Simulation summary

With PBE+U fit to orders, we obtain for CrVO3F (Amm2) (transition: Curie) a Curie-Weiss temperature by the fit to orders of 131 K, a magnon bandwidth by the fit to orders of 195 meV and a spin-wave stiffness by the fit to orders of 118 meV Å².
With r2SCAN+U fit to orders, we obtain for Fe2O3 (C2/m) (transition: Curie) a Curie-Weiss temperature by the fit to orders of -1353 K. When Fe2O3 (hematite, R-3c) is measured, the Curie-Weiss temperature is -2000 K.
With r2SCAN+U fit to orders, we obtain for CrF3 (R-3c) (transition: Néel) a Curie-Weiss temperature by the fit to orders of -24 K, a magnon bandwidth by the fit to orders of 6 meV and a magnon speed by the fit to orders of 1.8 km/s. As measured, it has a Curie-Weiss temperature of -124 K.
With r2SCAN+U fit to orders, we obtain for CoFeF6 (P21/c) (transition: Néel) a Curie-Weiss temperature by the fit to orders of -602 K, a magnon bandwidth by the fit to orders of 84 meV and a magnon speed by the fit to orders of 22.1 km/s.